Relaxed structures from a DFT study of Ti on In's site at the P core of the 90° Shockley partial in InP (F-43m)

They can include metastable forms and reference structures, such as a clean host or a free molecule. Learned potentials proposed many of the starting structures, and made any amorphous part.

The defect in the dipole's cell (In287P288Ti, net moment 1 μB), relaxed in r2SCAN:
576
Lattice="20.4103 -20.5032 0.021 22.9027 20.5032 -0.0398 0 0 16.707" pbc="T T T"
P 16.286 -14.088 0.012
In 18.705 -13.225 0.011
P 11.424 -10.665 0.024
P 18.774 -10.658 0.02
P 28.301 -7.267 0
In 8.953 -6.364 0.017
In 30.7 -6.434 0.022
P 30.781 -3.867 0.008
P 37.692 -3.932 -0.001
P 8.851 -3.809 0.015
In 3.963 -2.976 0.007
In 1.106 0.429 0.003
In 8.183 0.407 0.034
P 36.88 2.939 -0.006
P 22.073 2.989 -0.012
In 17.377 3.897 -0.007
In 24.489 3.866 -0.014
P 17.441 6.441 0.003
P 24.6 6.421 -0.006
P 31.886 6.363 0.04
In 19.831 7.281 -0.005
In 27.02 7.268 0
In 34.31 7.255 -0.005
P 12.643 9.789 -0.015
P 19.841 9.832 0.003
P 27.055 9.829 -0.005
In 15.038 10.622 0.031
In 22.236 10.693 -0.009
In 29.475 10.687 0.009
P 29.441 13.25 -0.014
P 22.183 13.251 -0.015
In 17.39 14.023 -0.004
In 24.587 14.106 -0.021
In 19.637 17.493 -0.031
P 3.53 -0.439 0.066
In 31.868 3.784 0.114
P 15.004 13.172 0.087
In 14.545 0.592 0.194
In 33.183 -3.089 0.288
P 33.932 -0.617 0.902
In 12.055 0.595 1.461
P 36.004 -0.63 1.743
P 12.755 -3.718 1.928
P 22.216 -10.657 2.017
In 12.676 -6.296 2.03
P 30.052 -0.499 2.006
In 25.39 0.446 1.989
In 40.845 0.448 2.04
P 11.423 3.038 2.011
In 6.752 3.897 2.031
In 13.785 3.94 2.046
In 9.06 7.279 2.028
In 23.224 17.511 2.05
P 22.838 20.058 2.047
P 17.622 -17.507 2.091
In 20.034 -16.648 2.096
P 19.909 -14.097 2.095
P 27.077 -14.059 2.065
In 15.033 -13.265 2.1
In 22.309 -13.223 2.088
P 15.049 -10.687 2.093
P 29.441 -10.681 2.074
In 31.852 -9.903 2.087
In 10.22 -9.76 2.117
In 17.481 -9.83 2.085
In 24.648 -9.82 2.07
P 31.842 -7.364 2.092
P 17.525 -7.262 2.094
P 24.716 -7.266 2.081
P 10.234 -7.174 2.103
In 19.96 -6.434 2.069
In 27.116 -6.425 2.082
P 20.109 -3.868 2.084
P 27.227 -3.866 2.074
P 5.221 -3.814 2.107
In 36.513 -3.143 2.102
In 22.527 -2.972 2.075
In 29.622 -3.041 2.093
In 7.646 -2.912 2.141
In 15.283 -2.928 2.056
P 15.907 -0.442 2.115
P 22.95 -0.43 2.055
In 4.78 0.434 2.131
In 18.281 0.421 2.104
P 4.386 2.981 2.07
P 18.508 2.979 2.081
P 25.711 2.993 2.061
In 35.545 3.723 2.081
In 28.164 3.826 2.072
In 20.899 3.853 2.082
P 35.509 6.32 2.07
P 21.005 6.41 2.085
P 28.245 6.394 2.082
P 13.838 6.474 2.08
In 30.678 7.243 2.133
In 16.244 7.26 2.092
In 23.405 7.281 2.084
P 16.243 9.806 2.115
P 23.437 9.84 2.082
P 30.709 9.824 2.097
In 18.633 10.66 2.093
In 25.847 10.7 2.082
P 18.584 13.213 2.094
P 25.812 13.261 2.072
In 20.97 14.085 2.076
In 28.228 14.13 2.078
P 20.836 16.641 2.058
In 34.223 -6.544 2.222
P 7.233 -0.374 2.252
P 33.035 2.885 2.251
P 34.165 -4.004 2.409
In 32.354 0.416 2.652
P 12.319 -0.418 3.854
In 28.832 0.429 4.037
In 37.083 0.426 3.993
In 11.646 -2.883 4.088
P 26.448 -0.439 4.128
P 39.562 -0.439 4.057
P 14.922 2.972 4.119
P 7.872 3.106 4.141
In 39.287 3.839 4.132
In 10.263 3.938 4.11
P 10.252 6.48 4.118
P 24.436 16.649 4.143
In 19.636 17.525 4.134
P 21.224 -17.519 4.182
In 23.622 -16.655 4.181
P 16.275 -14.105 4.183
P 23.496 -14.099 4.175
In 18.696 -13.247 4.181
In 25.892 -13.249 4.168
P 11.427 -10.677 4.195
P 18.675 -10.688 4.182
P 25.827 -10.696 4.157
In 28.231 -9.873 4.16
In 13.843 -9.766 4.172
In 21.091 -9.836 4.166
P 21.142 -7.275 4.17
P 28.244 -7.332 4.172
P 13.866 -7.182 4.15
In 30.657 -6.597 4.186
In 16.319 -6.367 4.178
In 23.544 -6.403 4.168
In 9.032 -6.234 4.195
P 30.64 -4.072 4.165
P 37.702 -3.906 4.204
P 16.436 -3.804 4.186
P 23.688 -3.847 4.164
P 9.066 -3.628 4.199
In 3.938 -2.988 4.186
In 18.907 -2.98 4.168
In 26.092 -2.986 4.16
P 3.536 -0.446 4.175
P 19.368 -0.446 4.228
In 1.132 0.434 4.152
In 14.716 0.399 4.192
In 21.795 0.434 4.173
P 29.358 2.949 4.183
P 22.089 2.986 4.163
P 36.848 2.97 4.15
In 17.311 3.827 4.161
In 24.505 3.857 4.153
P 17.407 6.387 4.179
P 24.617 6.42 4.164
P 31.881 6.354 4.244
In 19.802 7.248 4.172
In 34.312 7.239 4.165
In 12.65 7.286 4.168
In 27.036 7.283 4.166
P 12.636 9.826 4.173
P 19.827 9.804 4.177
P 27.082 9.852 4.165
In 15.046 10.61 4.211
In 22.222 10.677 4.171
In 29.504 10.736 4.176
P 22.174 13.234 4.164
P 29.51 13.317 4.16
In 17.392 14.041 4.188
In 24.576 14.094 4.158
In 31.851 3.774 4.333
P 15.024 13.15 4.264
In 8.357 0.588 4.381
In 32.926 -3.128 4.489
P 32.254 -0.637 5.128
In 10.843 0.588 5.651
P 30.175 -0.632 5.949
P 36.121 -0.504 6.138
In 40.817 0.432 6.148
In 29.583 -3.127 6.238
In 25.362 0.461 6.245
P 11.428 3.037 6.175
In 20.89 3.838 6.247
In 13.819 3.855 6.222
In 28.13 3.857 6.244
P 13.832 6.412 6.238
In 9.06 7.275 6.218
P 25.803 13.243 6.244
In 20.97 14.093 6.249
In 28.218 14.107 6.242
P 20.832 16.652 6.226
In 23.221 17.523 6.228
P 22.847 20.073 6.195
P 17.597 -17.519 6.263
In 20.016 -16.661 6.268
P 19.899 -14.105 6.272
P 27.074 -14.063 6.27
In 22.307 -13.251 6.27
In 15.072 -13.221 6.271
P 15.053 -10.656 6.26
P 22.27 -10.692 6.264
P 29.435 -10.68 6.252
In 31.843 -9.881 6.285
In 10.222 -9.764 6.282
In 17.48 -9.813 6.266
In 24.668 -9.829 6.255
P 17.531 -7.255 6.255
P 24.705 -7.275 6.261
P 31.841 -7.34 6.298
P 10.234 -7.178 6.279
In 27.106 -6.451 6.263
In 19.955 -6.405 6.255
In 12.676 -6.299 6.263
P 20.109 -3.85 6.252
P 27.191 -3.897 6.26
P 5.201 -3.843 6.264
P 12.745 -3.715 6.268
In 36.505 -3.052 6.276
In 22.53 -2.976 6.255
In 7.613 -2.919 6.265
In 15.253 -2.914 6.298
P 6.989 -0.431 6.315
P 22.957 -0.438 6.26
In 4.621 0.429 6.297
In 18.125 0.424 6.302
P 4.376 2.987 6.257
P 18.486 2.971 6.252
P 25.692 3.006 6.253
In 35.637 3.845 6.28
In 6.752 3.889 6.256
P 21 6.4 6.257
P 28.235 6.417 6.263
P 35.556 6.405 6.256
In 16.227 7.241 6.27
In 23.403 7.267 6.251
In 30.665 7.269 6.308
P 16.238 9.791 6.297
P 23.434 9.827 6.256
P 30.705 9.842 6.271
In 18.631 10.645 6.266
In 25.846 10.684 6.253
P 18.592 13.197 6.266
In 34.233 -6.534 6.367
P 15.663 -0.378 6.415
P 33.218 2.94 6.432
P 34.189 -3.989 6.485
In 33.843 0.463 6.823
P 10.572 -0.436 8.028
In 29.13 0.436 8.191
In 37.359 0.403 8.171
In 25.89 -13.201 8.346
P 25.867 -10.652 8.345
In 28.271 -9.821 8.343
P 13.896 -7.229 8.329
In 16.337 -6.396 8.349
P 16.487 -3.843 8.344
P 23.696 -3.837 8.347
In 18.932 -2.987 8.347
In 26.102 -2.959 8.341
In 11.273 -2.903 8.26
P 19.367 -0.453 8.343
P 39.744 -0.455 8.281
P 26.645 -0.432 8.259
In 21.77 0.441 8.328
P 36.876 2.936 8.347
P 7.927 2.984 8.323
P 22.074 2.99 8.341
P 29.392 2.978 8.311
P 15.001 3.104 8.334
In 10.289 3.893 8.274
In 17.378 3.894 8.346
In 24.489 3.867 8.34
In 39.29 3.853 8.326
P 10.248 6.442 8.3
P 24.601 6.422 8.347
In 12.65 7.246 8.325
In 19.831 7.28 8.348
In 34.308 7.254 8.348
P 12.639 9.789 8.337
P 27.056 9.829 8.349
In 22.236 10.693 8.344
P 29.442 13.249 8.34
P 22.183 13.251 8.339
In 17.389 14.022 8.349
In 24.588 14.106 8.333
P 24.454 16.663 8.316
In 19.637 17.492 8.323
P 21.215 -17.521 8.358
In 23.612 -16.656 8.363
P 16.278 -14.091 8.364
P 23.506 -14.097 8.36
In 18.699 -13.237 8.362
P 11.419 -10.666 8.378
P 18.673 -10.676 8.361
In 13.845 -9.798 8.355
In 21.086 -9.821 8.355
P 21.137 -7.261 8.351
P 28.301 -7.266 8.352
In 8.954 -6.364 8.371
In 23.546 -6.398 8.351
In 30.701 -6.434 8.375
P 30.781 -3.866 8.361
P 37.691 -3.932 8.353
P 8.853 -3.81 8.369
In 3.964 -2.975 8.361
P 3.531 -0.436 8.421
In 1.105 0.428 8.357
In 8.182 0.408 8.388
P 17.441 6.439 8.356
P 31.884 6.362 8.393
In 27.021 7.268 8.354
P 19.841 9.832 8.356
In 15.035 10.621 8.384
In 29.477 10.687 8.363
P 15.003 13.171 8.44
In 14.547 0.59 8.548
In 31.867 3.783 8.467
In 33.184 -3.09 8.641
P 33.932 -0.618 9.256
In 12.055 0.594 9.814
P 36.004 -0.63 10.097
P 12.756 -3.719 10.282
In 25.39 0.447 10.343
P 17.622 -17.507 10.444
In 20.033 -16.647 10.448
P 19.91 -14.093 10.447
P 27.075 -14.057 10.422
In 22.315 -13.236 10.446
P 15.038 -10.686 10.45
P 22.282 -10.68 10.442
P 29.438 -10.68 10.431
In 31.851 -9.903 10.441
In 24.681 -9.819 10.438
P 31.843 -7.363 10.445
P 24.72 -7.264 10.436
In 19.945 -6.404 10.442
In 27.12 -6.422 10.436
In 12.677 -6.297 10.385
P 27.228 -3.863 10.427
P 20.102 -3.844 10.447
In 22.525 -2.966 10.43
In 29.623 -3.039 10.446
In 15.284 -2.929 10.412
P 30.053 -0.498 10.359
P 22.95 -0.426 10.409
In 40.845 0.448 10.394
P 4.385 2.986 10.43
P 11.423 3.038 10.364
P 18.509 2.978 10.436
P 25.711 2.994 10.415
In 35.544 3.722 10.434
In 28.165 3.827 10.426
In 6.751 3.899 10.386
In 13.786 3.94 10.398
In 20.899 3.853 10.435
P 35.508 6.319 10.424
P 21.005 6.41 10.438
P 28.245 6.394 10.436
P 13.838 6.474 10.433
In 9.059 7.281 10.382
In 16.244 7.259 10.445
In 23.405 7.281 10.438
P 23.437 9.84 10.436
In 18.632 10.659 10.446
In 25.848 10.7 10.436
P 18.584 13.213 10.448
P 25.812 13.261 10.426
In 20.97 14.085 10.43
In 28.229 14.13 10.431
P 20.836 16.641 10.412
In 23.224 17.512 10.404
P 22.838 20.058 10.401
In 15.031 -13.265 10.454
In 10.222 -9.76 10.475
In 17.465 -9.823 10.453
P 17.519 -7.257 10.453
P 10.235 -7.174 10.458
P 5.222 -3.814 10.46
In 36.513 -3.144 10.456
In 7.646 -2.911 10.495
P 15.908 -0.443 10.47
In 4.779 0.437 10.487
In 18.282 0.42 10.461
In 30.679 7.243 10.487
P 16.242 9.805 10.467
P 30.711 9.824 10.452
In 34.223 -6.544 10.575
P 7.233 -0.373 10.606
P 33.034 2.885 10.605
P 34.165 -4.004 10.763
In 32.354 0.417 11.005
P 12.319 -0.418 12.207
In 37.084 0.427 12.346
In 11.646 -2.883 12.441
P 39.562 -0.437 12.411
In 28.833 0.43 12.391
P 21.225 -17.516 12.535
In 23.621 -16.646 12.544
P 16.276 -14.104 12.535
P 23.494 -14.086 12.546
In 18.697 -13.245 12.535
In 25.895 -13.245 12.528
P 18.68 -10.686 12.534
P 25.838 -10.693 12.532
In 28.239 -9.871 12.525
In 13.85 -9.766 12.536
In 21.095 -9.83 12.538
P 21.142 -7.27 12.522
P 28.248 -7.33 12.525
P 13.866 -7.182 12.508
In 30.66 -6.595 12.539
In 16.318 -6.368 12.54
In 23.546 -6.401 12.522
In 9.032 -6.233 12.549
P 30.642 -4.07 12.519
P 16.436 -3.804 12.544
P 23.689 -3.845 12.516
In 3.938 -2.988 12.539
In 18.905 -2.974 12.533
In 26.093 -2.984 12.513
P 3.535 -0.445 12.529
P 26.449 -0.438 12.482
In 1.133 0.436 12.505
In 14.716 0.399 12.546
In 21.795 0.436 12.529
P 29.359 2.949 12.537
P 14.922 2.972 12.472
P 22.089 2.988 12.518
P 36.849 2.971 12.504
P 7.872 3.106 12.495
In 17.311 3.827 12.515
In 39.288 3.84 12.485
In 10.264 3.938 12.463
In 24.505 3.858 12.508
P 17.407 6.387 12.532
P 24.617 6.421 12.518
P 10.253 6.481 12.471
In 19.802 7.248 12.525
In 34.314 7.24 12.52
In 12.65 7.286 12.521
In 27.036 7.283 12.52
P 12.636 9.826 12.527
P 19.826 9.805 12.53
P 27.082 9.852 12.519
In 22.222 10.677 12.524
In 29.504 10.736 12.53
P 22.174 13.235 12.517
P 29.51 13.317 12.513
In 17.392 14.041 12.542
In 24.576 14.094 12.512
P 24.437 16.65 12.496
In 19.637 17.526 12.488
P 11.432 -10.676 12.554
P 37.702 -3.905 12.558
P 9.066 -3.628 12.553
P 19.367 -0.441 12.589
P 31.883 6.354 12.599
In 15.046 10.61 12.564
P 15.025 13.15 12.617
In 8.357 0.588 12.734
In 31.852 3.775 12.687
In 32.927 -3.127 12.842
P 32.255 -0.636 13.481
In 10.843 0.588 14.004
P 30.176 -0.631 14.302
P 36.122 -0.502 14.492
In 40.818 0.435 14.502
P 11.429 3.037 14.528
P 22.847 20.074 14.548
P 17.601 -17.515 14.616
In 20.019 -16.656 14.622
P 19.9 -14.099 14.626
P 27.077 -14.064 14.627
In 15.079 -13.22 14.627
In 22.299 -13.22 14.636
P 15.078 -10.654 14.622
P 29.442 -10.681 14.613
In 31.847 -9.88 14.641
In 10.222 -9.763 14.637
In 17.512 -9.816 14.638
In 24.653 -9.826 14.617
P 17.539 -7.257 14.613
P 24.709 -7.272 14.613
P 10.234 -7.177 14.633
In 27.109 -6.45 14.617
In 19.968 -6.418 14.624
In 12.675 -6.298 14.619
P 20.114 -3.86 14.609
P 27.193 -3.896 14.612
P 5.201 -3.843 14.617
P 12.744 -3.714 14.623
In 29.585 -3.126 14.591
In 36.505 -3.051 14.63
In 22.533 -2.976 14.608
In 7.613 -2.918 14.618
P 22.958 -0.438 14.614
In 25.362 0.461 14.599
P 4.378 2.987 14.613
P 18.485 2.974 14.608
P 25.692 3.006 14.607
In 20.89 3.839 14.602
In 35.639 3.847 14.634
In 6.753 3.889 14.61
In 13.82 3.855 14.575
In 28.131 3.858 14.598
P 13.832 6.412 14.591
P 21 6.4 14.611
P 28.235 6.417 14.617
P 35.561 6.408 14.61
In 16.228 7.242 14.623
In 9.062 7.275 14.573
In 23.403 7.267 14.605
P 16.239 9.792 14.65
P 23.434 9.827 14.609
P 30.705 9.843 14.625
In 18.632 10.645 14.619
In 25.845 10.684 14.606
P 18.592 13.198 14.62
P 25.803 13.243 14.598
In 20.971 14.093 14.602
In 28.217 14.107 14.595
P 20.832 16.653 14.58
In 23.221 17.524 14.581
P 22.224 -10.64 14.689
P 31.842 -7.339 14.652
In 34.234 -6.533 14.721
In 15.251 -2.913 14.653
P 6.988 -0.431 14.668
In 4.62 0.428 14.651
In 18.123 0.427 14.661
In 30.666 7.27 14.662
P 34.189 -3.988 14.839
P 15.662 -0.377 14.769
P 33.22 2.942 14.786
In 33.844 0.465 15.177
P 10.572 -0.435 16.381
In 29.131 0.436 16.545
In 37.36 0.405 16.524
In 11.271 -2.902 16.613
P 39.744 -0.454 16.634
P 26.646 -0.432 16.613
In 10.29 3.892 16.628
P 21.215 -17.52 16.711
In 23.611 -16.651 16.715
P 23.504 -14.09 16.712
In 25.889 -13.2 16.699
P 25.861 -10.652 16.7
In 13.852 -9.798 16.709
Ti 21.092 -9.819 16.708
In 28.267 -9.822 16.699
P 21.162 -7.359 16.692
P 13.898 -7.229 16.682
In 16.34 -6.397 16.703
In 23.539 -6.399 16.702
P 16.488 -3.843 16.698
P 23.698 -3.839 16.698
In 18.935 -2.993 16.7
In 26.104 -2.961 16.694
P 19.368 -0.458 16.697
In 21.77 0.44 16.681
P 7.929 2.983 16.676
P 29.393 2.978 16.665
P 15.001 3.105 16.687
In 39.295 3.856 16.68
P 10.251 6.44 16.654
In 12.652 7.246 16.678
P 24.454 16.662 16.669
